Calculated properties

[DFT-PBEsol] Cs2RbBr3 in P-3m1: Hill shear modulus = 6.06 GPa, E_Hill = 15.72 GPa, stiffness matrix element C11 = 20.54 GPa, stiffness matrix element C12 = 7.30 GPa, stiffness matrix element C13 = 10.79 GPa
[PET-MAD-S 1.6 (machine-learned potential)] PbGe9Si2 in P3m1: ΔE_f = 0.10 eV/atom
[r2SCAN+rVV10] Ga2AlB2N5 in Imm2, under 2 GPa: lowest optical phonon frequency at Γ (imaginary shown as negative) = 157.5 cm-1
[DFT (LDA)] TaIrSn in F-43m: stiffness matrix element C44 = 88.26 GPa, ν (Hill average) = 0.327, polycrystalline longitudinal elastic wave velocity v_l = 4.735 km s⁻¹, aggregate shear-wave velocity V_S = 2.400 km s⁻¹, elastic Debye temperature θ_D = 298.8 K
[PET-OMat-S (machine-learned potential)] SrZrCu2 in P4/mmm: lowest optical phonon frequency at Γ (imaginary shown as negative) = 63.74 cm-1
[DFT-HSE06] ZrTi3B2S2 in P3m1: electronic DOS in a window of about ±0.2 eV centered on the Fermi energy = 0.385 states/eV per atom
[DFT-HSE06] PbSnTe2 in R3m: computed energy gap = 0.73 eV
[DFT-r2SCAN] Al3PSb2 in I-4m2, at 3 GPa: a = 4.145 Å, cell length c = 17.55 Å, D_calc = 3.913 g cm⁻³, average nearest-neighbour interatomic distance = 2.508 Å, shortest center-to-vertex distance in the P coordination polyhedron = 2.415 Å, first-shell P bond distance (max.) = 2.415 Å
[MACE-MPA-0 (machine-learned potential)] Au2PdCuIn2 in C2 (remark: without LO-TO splitting): maximum zone-center phonon frequency (no LO-TO splitting) = 205 cm-1
[DFT-PBEsol] K2Se2P2TeS in P1: volume = 32.2 Å3/atom
[HSE06+D3(BJ)] TaZr2S5Se in P3m1: electronic DOS in a window of about ±0.2 eV centered on the Fermi energy = 0.249 states/eV per atom
[DFT-HSE06] Ag3TiF7 in R3m, under uniaxial strain of +2% in the [11-20] direction: computed minimum direct energy gap = 3.447 eV